First-principles data

Calculations on C4H4O4N2 (P2_1/c) with r2SCAN+rVV10 yield a root mean square displacement (RMSD) of O along the crystallographic a axis at 298 K of 0.246 Å, an rms displacement u_rms of O along [010] at T = 298 K of 0.200 Å, a u_rms,∥c(O, 298 K) of 0.204 Å, a root mean square displacement (RMSD) of N along the crystallographic a axis at 298 K of 0.189 Å, an rms displacement u_rms of N along [010] at T = 298 K of 0.173 Å and a u_rms,∥c(N, 298 K) of 0.151 Å.
With r2SCAN+rVV10, we obtain for Tl2CdSnS4 (I-42m) a u_rms,∥c(S, 298 K) of 0.128 Å and a S RMS displacement ⊥ c at 298 K of 0.132 Å.
Calculations on CdIn4P4S (R3m) with r2SCAN+rVV10 yield a u_rms,∥c(S, 298 K) of 0.103 Å and a S RMS displacement ⊥ c at 298 K of 0.115 Å.
With DFT (r2SCAN), we obtain for KVP2S7 (C2) a root mean square displacement (RMSD) of K along the crystallographic a axis at 298 K of 0.234 Å, an rms displacement u_rms of K along [010] at T = 298 K of 0.336 Å, a u_rms,∥c(K, 298 K) of 0.215 Å, a root mean square displacement (RMSD) of V along the crystallographic a axis at 298 K of 0.109 Å, an rms displacement u_rms of V along [010] at T = 298 K of 0.115 Å and a u_rms,∥c(V, 298 K) of 0.136 Å.
Calculations on InAlTe3 (Cc) with r2SCAN+rVV10 yield a root mean square displacement (RMSD) of In along the crystallographic a axis at 298 K of 0.130 Å, an rms displacement u_rms of In along [010] at T = 298 K of 0.132 Å, a u_rms,∥c(In, 298 K) of 0.127 Å, a root mean square displacement (RMSD) of Al along the crystallographic a axis at 298 K of 0.125 Å, an rms displacement u_rms of Al along [010] at T = 298 K of 0.121 Å and a u_rms,∥c(Al, 298 K) of 0.119 Å.
With r2SCAN+rVV10, we obtain for AgMnInTe3 (Cm) a root mean square displacement (RMSD) of In along the crystallographic a axis at 298 K of 0.139 Å, an rms displacement u_rms of In along [010] at T = 298 K of 0.138 Å, a u_rms,∥c(In, 298 K) of 0.143 Å, a root mean square displacement (RMSD) of Te along the crystallographic a axis at 298 K of 0.137 Å, an rms displacement u_rms of Te along [010] at T = 298 K of 0.143 Å and a u_rms,∥c(Te, 298 K) of 0.137 Å.
Calculations on Pd3S2 (R32) with DFT (r2SCAN) yield a u_rms,∥c(Pd, 298 K) of 0.086 Å, a Pd RMS displacement ⊥ c at 298 K of 0.090 Å, a u_rms,∥c(S, 298 K) of 0.084 Å and a S RMS displacement ⊥ c at 298 K of 0.084 Å.
With DFT (r2SCAN), we obtain for HgFe(SCN)4 (I-4) a u_rms,∥c(Hg, 298 K) of 0.238 Å, a Hg RMS displacement ⊥ c at 298 K of 0.172 Å, a u_rms,∥c(Fe, 298 K) of 0.222 Å, a Fe RMS displacement ⊥ c at 298 K of 0.169 Å, a u_rms,∥c(C, 298 K) of 0.206 Å and a C RMS displacement ⊥ c at 298 K of 0.174 Å.
Calculations on La4Bi2O9 (P1) with DFT (r2SCAN) yield a root mean square displacement (RMSD) of La along the crystallographic a axis at 298 K of 0.088 Å, an rms displacement u_rms of La along [010] at T = 298 K of 0.084 Å, a u_rms,∥c(La, 298 K) of 0.087 Å, a root mean square displacement (RMSD) of Bi along the crystallographic a axis at 298 K of 0.099 Å, an rms displacement u_rms of Bi along [010] at T = 298 K of 0.093 Å and a u_rms,∥c(Bi, 298 K) of 0.099 Å.
Calculations on SrNi2F8 (C2) with r2SCAN+U yield a root mean square displacement (RMSD) of F along the crystallographic a axis at 298 K of 0.111 Å, an rms displacement u_rms of F along [010] at T = 298 K of 0.116 Å and a u_rms,∥c(F, 298 K) of 0.108 Å.
Calculations on Zn2Sn2As3P (C2) with r2SCAN+rVV10 yield a root mean square displacement (RMSD) of As along the crystallographic a axis at 298 K of 0.093 Å, an rms displacement u_rms of As along [010] at T = 298 K of 0.093 Å, a u_rms,∥c(As, 298 K) of 0.093 Å, a root mean square displacement (RMSD) of P along the crystallographic a axis at 298 K of 0.091 Å, an rms displacement u_rms of P along [010] at T = 298 K of 0.092 Å and a u_rms,∥c(P, 298 K) of 0.093 Å.
With r2SCAN+rVV10, we obtain for Mg4MnSe5 (I-4) a u_rms,∥c(Mg, 298 K) of 0.125 Å, a Mg RMS displacement ⊥ c at 298 K of 0.125 Å, a u_rms,∥c(Mn, 298 K) of 0.125 Å, a Mn RMS displacement ⊥ c at 298 K of 0.125 Å, a u_rms,∥c(Se, 298 K) of 0.116 Å and a Se RMS displacement ⊥ c at 298 K of 0.116 Å.